Simulation summary

DFT-LDA run on ZnCd5Te3SSe2 [Cm] (remark: doubtful: the gap is so narrow that the bands may be inverted) finished: hole mass (harmonic mean over directions) = 0.115 m_e
DFT (PBEsol) run on TiAsPO6F2 [P3m1] (remark: doubtful) finished: hole mass (harmonic mean over directions) = 2.023 m_e
rVV10 run on VN2F4 [P-1] (remark: doubtful) finished: hole mass (harmonic mean over directions) = 7.070 m_e
r2SCAN meta-GGA run on HgAg2Cl2Br2 [C2] finished: hole mass (harmonic mean over directions) = 1.566 m_e
DFT (PBEsol) run on Sr3In2O6 [I4/mmm] finished: hole mass (harmonic mean over directions) = 0.883 m_e
DFT (PBEsol) run on SnCdO3 [R3c] finished: hole mass (harmonic mean over directions) = 2.068 m_e, shear modulus (Hill average) = 72.08 GPa, Young's modulus (Hill average) = 188.6 GPa, elastic constant C11 = 297.3 GPa, elastic constant C12 = 144.4 GPa, elastic constant C13 = 109.5 GPa
r2SCAN meta-GGA run on Ca4Li2PNSe2 [I4/mmm] finished: hole mass (harmonic mean over directions) = 0.438 m_e, highest zone-centre vibration of the computed cell = 700.2 cm⁻¹
TASK run on Nb2Mg3O8 [R-3m] (remark: doubtful) finished: hole mass (harmonic mean over directions) = 2.541 m_e
TASK run on VZnAgS2O2 [C2] finished: hole mass (harmonic mean over directions) = 0.801 m_e
SG4 run on ScSrPO [Pmc2_1] finished: hole mass (harmonic mean over directions) = 0.473 m_e, shear modulus (Hill average) = 11.81 GPa, Young's modulus (Hill average) = 33.01 GPa, Poisson's ratio (Hill average) = 0.398, longitudinal speed of sound in a polycrystal = 4.640 km/s, transverse speed of sound in a polycrystal = 1.912 km/s
DFT-LDA run on Zn6S3Te2Se [C2] finished: hole mass (harmonic mean over directions) = 0.247 m_e
SCAN+rVV10 run on TaSe2H [R3m] finished: hole mass (harmonic mean over directions) = 0.952 m_e